Simulation summary

Hf2TaNbV8 (R3m)
functional: r2SCAN
remark: doubtful: it includes the strain energy of another functional's geometry
formation energy referenced to the R-3m phases of HfTaV4 and HfNbV4: 0.544 meV per atom